Computed values

- SrH2F4 (Fddd), on the lattice of CaH2F4: DFT-HSE06 mean nearest-neighbour distance 1.298 angstrom, average nearest-neighbor distance at the 8-coordinate Sr site 2.406 angstrom